{"formula": "Mg-Cu compound MgCu5", "sg": "P-62m", "xc": "MACE-MPA-0 (machine-learned potential)", "bulk elastic modulus [GPa]": 97}
{"formula": "Mn-Ni-In compound MnNi5In4", "sg": "P4/mmm", "xc": "PET-OMat-S (machine-learned potential)", "bulk elastic modulus [GPa]": 117}
{"formula": "CsBiSSe", "sg": "R3m", "xc": "DFT-PBEsol", "bulk elastic modulus [GPa]": 38}
{"formula": "Tl2MgFCl3", "sg": "Immm", "xc": "CHGNet 0.3.0 (machine-learned potential)", "bulk elastic modulus [GPa]": 19}
{"formula": "cesium rubidium gadolinium oxide CsRb3Gd4O8", "sg": "R-3m", "xc": "HSE12", "bulk elastic modulus [GPa]": 83}
{"formula": "magnesium silver hafnium selenide MgAg2HfSe4", "sg": "I-4", "xc": "HSE12s", "bulk elastic modulus [GPa]": 46}
{"formula": "InAlB2P4", "sg": "I-42m", "xc": "MACE-MPA-0 (machine-learned potential)", "bulk elastic modulus [GPa]": 79}
{"formula": "beryllium nickel silicide BeNi2Si", "sg": "P4/mmm", "xc": "HSE12s", "bulk elastic modulus [GPa]": 203}